{"formula": "orthorhombic Cl2 F2 Fe1", "sg": "Cmmm", "xc": "r2SCAN+U+rVV10", "NN Fe–F separation [Å]": 1.93, "NN Fe–Cl separation [Å]": 2.40}
{"formula": "rhombohedral I6 Na1 Pb2 Rb1", "sg": "R3", "xc": "r2SCAN+rVV10", "NN Pb–I separation [Å]": 3.17, "NN Na–I separation [Å]": 3.23, "NN Rb–I separation [Å]": 3.52}
{"formula": "orthorhombic Ag1 La2 S5 Sb1", "sg": "Cmc21", "xc": "r²SCAN", "NN Ag–S separation [Å]": 2.49, "NN Sb–S separation [Å]": 2.58, "NN La–S separation [Å]": 2.94}
{"formula": "Nb6VRh", "sg": "I4/mmm", "xc": "r²SCAN", "d_NN(Nb–Nb) [Å]": 2.78, "NN Nb–Rh separation [Å]": 2.78, "NN Nb–V separation [Å]": 2.78}
{"formula": "AgPS2", "sg": "R-3", "xc": "r²SCAN", "NN P–S separation [Å]": 2.10, "NN Ag–S separation [Å]": 2.61}
{"formula": "La8As3NTe4", "sg": "R-3m", "xc": "r2SCAN+rVV10", "NN La–N separation [Å]": 2.79, "NN La–As separation [Å]": 3.00, "NN La–Te separation [Å]": 3.22}
{"formula": "InPuCl4", "sg": "C2/c", "xc": "r2SCAN+rVV10", "NN Pu–Cl separation [Å]": 2.67, "NN In–Cl separation [Å]": 2.96}
{"formula": "tetragonal Fe3 Ti1 V2", "sg": "P4/mmm", "xc": "r²SCAN", "NN V–Fe separation [Å]": 2.52, "NN Ti–Fe separation [Å]": 2.62}